Within WC, ordered In₁.₅Ga₀.₅O₃ (R3) is found to have a calculated band gap of 1.34 eV. Within r2SCANh, the (100) face of HfSi₄C₅ (I4̄) (d_slab = 3.5 Å) (remark: doubtful: so small a gap may close between the k-points) is found to have a calculated band gap of 0.06 eV. Mg2PBr (P-6m2) was studied in HSE06@PBE, where its calculated band gap equals 1.63 eV. The (110) face of anatase-type zirconia (d_slab = 5.7 Å) was studied in GLLB-SC, where its calculated band gap equals 7.14 eV. As measured, bulk ZrO2 (phase not stated) has a band gap of 5.8 eV (indirect).